Crystal & Space group & System & Functional & Result \\
\hline
GeI3 & R-3 & -1.5% biaxial strain in the (10-10) plane & PET-OMAD-S+D3(BJ) (machine-learned potential) & volume 35.9 Å³/atom \\
V2TaC2 & #15 & in the unit cell of Zr2TaC2 & r2SCAN & magnetic moment 0.19 μB/atom \\
Rb2MgCaF6 & #225 & - & PET-MAD-S 1.6 (machine-learned potential) & bulk modulus 64 GPa \\
L12-ordered Fe3Pt & - & +1.5% strain applied along the [110] axis & MACE-MPA-0 (machine-learned potential) & energy relative to the unstrained cell 0.734 meV/atom; uniaxial stress, positive in tension 1.002 GPa \\
HgSiSe & #156 & at p = 1 GPa & r2SCAN & calculated band gap 0.00 eV \\
SnSeTe & - & sheet, +2% biaxial strain in its plane & SCAN & ionization potential 5.81 eV \\
Au3Ag6Sn2Bi & P3m1 & - & SG4 & calculated band gap 0.00 eV \\
Cr4ZrSe8 & #164 & - & SevenNet-0 (machine-learned potential) & volume 21.3 Å³/atom \\
Fe4Pt3Ni & #12 & - & HSE06 & magnetic moment 1.83 μB/atom \\
MnPb3S2Te2 & #166 & - & HSE06 & calculated band gap 0.67 eV \\
WReS2Se2 & #187 & - & LDA & calculated band gap 0.00 eV \\
gallium(III) selenide (Ga2Se3) & #169 & +0.5% (10-10) biaxial strain & PBEsol & hole mass (harmonic mean over directions) 0.413 m_e; energy relative to the unstrained cell 0.203 meV/atom; mean in-plane stress, positive in tension 0.395 GPa \\
HfNb2Pd15Si3 & #65 & -0.8% strain applied along the [010] axis & BEEF-vdW & density of states within about 0.4 eV of the Fermi level 0.642 states/eV per atom \\
Co2NiCu2 & #12 & - & EAM (force field) & volume 11.3 Å³/atom \\
calcite-type aluminum orthoborate & - & - & r2SCAN & electron effective mass 1.00 m_e \\
NbAgCu4 & F-43m & - & r2SCAN & density of states within about 0.2 eV of the Fermi level 0.469 states/eV per atom; shear modulus (Hill average) 75.82 GPa; Young's modulus (Hill average) 198.0 GPa; elastic constant C11 253.5 GPa; elastic constant C12 127.8 GPa; elastic constant C44 85.92 GPa \\